Computed values

According to r2SCAN on r2SCAN+rVV10 geometries, a free-standing (101) film of 5 cation layers cut from rutile (P42/mnm) TiO2 (bare) (remark: not checked against measurements; these methods wrongly put other TiO2 phases below rutile) has an energy relative to bulk rutile (P42/mnm) of 401.6 meV per cation.